Computed values

At the r2SCAN with semicore states level, an In atom (bonded to 5 O at 2.00 to 2.43 Å) in amorphous In-Ga oxide (In:Ga = 2:1) (defect-free, quenched sample 7) (remark: such values missed their lab check, which had only other elements; a learned potential made the glass) shows a ¹¹⁵In quadrupole coupling C_Q (eQV_zz/h) of -306 MHz.

According to r²SCAN, a Zn atom (bonded to 5 O; 2.49 Å from the defect) at interstitial H (charge +1; as a hydroxyl; nearest metals Zn at 2.3 Å, Ga at 2.5 Å, Zn at 2.5 Å, In at 2.7 Å and Ga at 2.9 Å) in a-InGaZnO (In:Ga:Zn = 2:1:2) (remark: such values missed their lab check; a learned potential made the glass) has a ⁶⁷Zn quadrupolar coupling constant C_Q of 27.5 MHz and an asymmetry parameter of the nuclear quadrupole interaction of 0.44.

At the PBEsol level, interstitial B at the metastable form of the coincidence interface of C54 TiSi2(001) with N-terminated wurtzite AlN(000-1) (1 solute per 0.79 nm², 4:9 surface-cell coincidence, twist 0.1°, AlN strain 2.5% and 1.9%, axes set so that a < b < c) (remark: not checked against measurements; an idealized interface, with no sites tried inside the AlN; the clean interface may be only metastable) shows a ΔE_seg for the preferred segregation site, vs an interstitial site in bulk TiSi2 (<0 = bound) of -1.07 eV.

According to LDA, tetragonal (P42/nmc) ZrO2 with Sc on 12.5% of the cation sites and W on 6.25% of the cation sites (stress-free, one quasi-random Zr26Sc4W2O64 cell) (remark: the same calculation in r2SCAN+rVV10 missed its lab check) has an energy above the polar orthorhombic phase (Pca2_1) of -9.5 meV per formula unit.